Q: What does rev-vdW-DF2 give for AlH₃I on Mo(110) (remark: some starts fell apart, so it may be short-lived)?
A: The shortest Al–Mo bond length between adsorbate and surface is 2.59 angstrom, the shortest H–Mo bond length between adsorbate and surface is 1.85 angstrom, the shortest I–Mo bond length between adsorbate and surface is 2.91 angstrom, the longest aluminum-hydrogen bond length in the adsorbate is 1.80 angstrom and the Al–I bond length in the adsorbate is 2.72 angstrom.

Q: What does rev-vdW-DF2 give for AlMe3 adsorbed on bare β-Mo2N(001) (coverage 0.69 per nm², intact) (remark: the surface is metastable, as it has a lower form)?
A: The shortest bond from adsorbate Al to surface Mo is 2.59 angstrom.